Computed values

Formula  Space group  System  Theory  Remark  Result
quartz (O2Si)  No. 154  complex of the O self-interstitial and the O self-interstitial, charge state 0, C1 symmetry  PBEsol at r2SCAN's lattice  -  d(O–O) at the defect 1.215 Å
an isolated pair of neutral C and Ca atoms  -  lowest electronic state found, spin-unrestricted  scalar-relativistic r2SCAN  spin-contaminated, so the true ground state's may differ  net number of unpaired spins at a separation of 0.15 Å 0.00; net number of unpaired spins at a separation of 0.2 Å 0.00; net number of unpaired spins at a separation of 0.25 Å 0.00; net number of unpaired spins at a separation of 0.3 Å 0.00
the reaction acac* + CH3OH* → Hacac* + CH3O* on Ru(0001)  -  Hacac: acetylacetone (enol), acac: acetylacetonate  rev-vdW-DF2  this method missed its lab check  activation barrier with respect to the separately adsorbed reactants 0.16 eV
amorphous In-Ga-Zn-O (In:Ga:Zn = 3:1:2)  -  O atom (bonded to 4 In at 2.05 to 2.56 Å), defect-free, melt-quenched sample 3  r2SCAN with semicore states  such values missed their lab check; a learned potential made the glass  ¹⁷O quadrupole coupling constant (C_Q) -2.72 MHz
[1-10](114) symmetric tilt grain boundary in C11b-type WSi2  -  -  RPBE  not checked against measurements  grain boundary energy 1.825 J/m²
hydrogen interstitial in melt-quenched amorphous InGaZnO4 (3 K/ps)  -  realization no. 2 of the 168-atom cell, electron chemical potential at the CBM, atomic reference ½H2  DD-PBE0  a learned potential made the glass; not checked against measurements  formation energy E^f[X^q] of the lowest-energy site, q = +1 -0.57 eV; E_form at the most stable site (q = -1, hydride only for q = -1) 0.50 eV; formation energy of the charge -1 defect at its most stable site as an OH group with two electrons trapped alongside 0.11 eV
alpha-Al2O3  -  Se replacing O, total spin moment of 0 μB in the +4 charge state and 1 μB in the +3 charge state  HSE06  it has rearranged away from the named sites; one charge is never the lowest (negative U); an unsure charge correction  generalized coordinate change ΔQ, charge states +4/+3 3.16 amu^½ Å; largest shift in atomic position between the relaxed +4 and +3 charge states 0.30 Å
gas-phase fragmentation [CHF2CH2]⁺ (rearranged structure) → H⁺ + CHF2CH  -  parent molecule: 2,2-difluoroethyl radical  ωB97M-V//ωB97X-D3(BJ)  not checked against measurements  reaction energy for dissociation at 0 K 10.74 eV
Cr + Mn system (two neutral atoms in free space)  -  lowest-energy electronic solution found, vs. two non-interacting atoms  scalar-relativistic r2SCAN  not checked against measurements  E_int at R = 0.5 Å 1062.0 eV; E_int at R = 0.6 Å 530.2 eV; E_int at R = 0.7 Å 278.1 eV; E_int at R = 0.8 Å 153.5 eV; E_int at R = 0.9 Å 87.48 eV; E_int at R = 1 Å 49.74 eV
bare Pt(111)  -  reaction Hf(MeCp)2Me2 → Hf(MeCp)2Me* + Me* (Hf(MeCp)2Me2 = dimethylbis(methylcyclopentadienyl)hafnium), 1.07 nm² cell, gas at 10 Pa  transition-state theory on r2SCAN+rVV10  this method missed its lab check on sticking probabilities; a lower, reacted state exists; its electronic state is in doubt; with estimated vibrations  log₁₀ of the Arrhenius prefactor for the surface reaction starting from the adsorbed state, in s⁻¹, at 250 °C 13.4; log10(k/s⁻¹) from the adsorbed state at 250 °C 11.1
bilayer of H-MoSTe (S-Mo-Te from the bottom) on MoSe2 midway between AbA BcB and AbA CaC stacking  -  stacking order: bottom → top, anions: uppercase, in-plane lattices: strained to match  optB86b-vdW  not checked against measurements  electrostatic potential jump from the vacuum below to the vacuum above 1366.4 mV
β-Ga2O3  C2/m  interstitial C, net spin 1 μB at charge +1 and 0 μB at charge 0, in a metastable form at charge +1  HSE06 + one-dimensional multiphonon theory  one charge is never the lowest (negative U); the host also self-traps holes; such values missed their lab check badly, and real capture can be far faster  hole capture cross-section σ_p at room temperature via direct multiphonon emission, defect charge q = 0 before capture 2e-21 cm²; hole capture cross-section σ_p at 150 K via direct multiphonon emission, defect charge q = 0 before capture 4.2e-22 cm²; hole capture cross-section σ_p at 450 K via direct multiphonon emission, defect charge q = 0 before capture 1.3e-20 cm²; hole trapping coefficient at room temperature via direct multiphonon emission, trap charge state 0 prior to capture 1.2e-14 cm³/s; apparent activation energy E_σ for hole capture at charge 0, from the cross-section near 300 K 0.10 eV
5-fold site on the ScF3(100) surface  -  reaction ScCl3* → Sc vacancy + ScCl3(g) at a top Sc atom (originally bonded to 5 F), surface area of 1.62 nm² per cell  HSE06-D3(BJ)//r2SCAN+rVV10  not checked against measurements; a state may be metastable; the vacancy's form may be peculiar to r2SCAN+rVV10  energy required for desorption of the etch product 5.34 eV
amorphous In-Ga-Zn-O (In:Ga:Zn = 1:2:1)  -  O atom (bonded to 2 In and 2 Zn; 3.46 Å from the defect) at interstitial H (charge -1; as H on metal; nearest metals Zn at 1.5 Å, Ga at 2.1 Å, In at 3.3 Å, Zn at 3.4 Å and Ga at 3.5 Å)  LAK on r2SCAN geometries  such values missed their lab check; a learned potential made the glass; usually not the lowest form at this charge; includes a lasting rearrangement of the glass; the sign means little, as η is near 1  ¹⁷O quadrupole coupling constant (C_Q) 2.51 MHz
Au self-diffusion along a Σ5 (310)[001] symmetric tilt GB in face-centered cubic Au  -  -  PBEsol  the same calculation in r2SCAN missed its lab check  vacancy migration barrier along [001] (Au vacancy) 0.35 eV; diffusion barrier of the Au self-interstitial along [001] 0.29 eV; diffusion barrier of the Au self-interstitial along [1-30] 0.29 eV
monoclinic HfO2  No. 14  complex of F replacing O and F replacing O, charge -1, spin 1/2, on the O site with 3 Hf at a mean 2.08 Å and the O site with 3 Hf at a mean 2.08 Å, about C1 symmetry, nucleus: Hf with 6 O at 2.03 to 2.39 Å and 1 F at 2.33 Å, 3.56 Å from the atom with the most spin  DD-PBE0 on HSE06 geometries  -  integrated spin magnetization in the atom's Voronoi volume -0.005 electrons
the gas-phase dissociative ionization e⁻ + NbO(NH2) → Nb(NH2)⁺ + O + 2 e⁻  -  -  ωB97M-V//ωB97X-D3(BJ)  not checked against measurements; unsure, as CCSD(T) disagrees  thermodynamic threshold energy at 0 K 13.65 eV
free-standing (101)-oriented anatase TiO2 film (I41/amd, 3 cation layers thick)  -  adsorbate-free  LDA on r2SCAN+rVV10 geometries  not checked against measurements; these methods wrongly put other TiO2 phases below rutile  energy above the bulk P42/mnm rutile phase 270.5 meV per cation; parent-crystal energy referenced to the bulk P42/mnm rutile phase -35.8 meV per cation
adsorbed cyclic C(CHCH3)CHCHCHCH on the IrAl(110) surface exposing both Al and Ir  -  -  rev-vdW-DF2  -  shortest C-Al distance (adsorbate C, surface Al) 2.52 Å; shortest C-Ir distance (adsorbate C, surface Ir) 2.21 Å; longest C-C bond length in the adsorbate 1.51 Å
zinc-blende AsGa  No. 216  F replacing As, charge +1, spin 1/2, about Cs symmetry, nucleus: As with 4 Ga at 2.45 Å, 6.19 Å from the atom with the most spin, mean of 2 alike  DD-PBE0 on HSE06 geometries  this charge is never the stable one; rough, as it's sensitive to the k-mesh  ⁷⁵As NQCC -4.43 MHz
Si2Ti  No. 63  interstitial H diffusion  RPBE on rescaled r2SCAN geometries  not checked against measurements  classical energy barrier to three-dimensional migration (no ZPE) 0.74 eV; 3D diffusion barrier with r2SCAN zero-point correction 0.71 eV
SiCl3OC(CH3)(CHC(CH3)(O)) adsorbed on Si-terminated MnP-type RhSi(011) (axes b < a < c)  -  -  detailed balance with unit sticking on r2SCAN+rVV10//rev-vdW-DF2  the same calculation in rev-vdW-DF2 missed its lab check on binding energies; a lower, chelated state may have been missed  log10 k_des(200 °C) in s⁻¹ -5.8; log10 k_des(300 °C) in s⁻¹ -1.4; log10 k_des(400 °C) in s⁻¹ 1.6
a-InGaO (In:Ga = 2:1)  -  O vacancy (charge +1; the missing O was bonded to 4 In; nearest metals In at 2.1 Å, In at 2.1 Å, In at 2.4 Å, In at 2.4 Å and Ga at 3.8 Å)  HSE06  not checked against measurements; a learned potential made the glass; it may ionize in a larger cell  energy above the average of the two neighbouring charge states (positive values indicate a form that is never stable) -0.09 eV
reaction AlH3(N(CH3)3)* → AlH3* + N(CH3)3* on Ir(111) precovered with 11.6 F per nm²  -  in-plane cell area 1.03 nm²  harmonic transition-state theory on optB88-vdW//rev-vdW-DF2  the same calculation in rev-vdW-DF2 missed its lab check on clean surfaces' barriers; it may split as it lands; only an estimate, as no saddle converged; may be too fast, as any rise to the separated fragments isn't counted  log10 of the rate constant of the forward reaction in s⁻¹ at 200 °C -16.5; log10 of the rate constant of the forward reaction in s⁻¹ at 300 °C -11.1; log10 of the rate constant of the forward reaction in s⁻¹ at 400 °C -7.4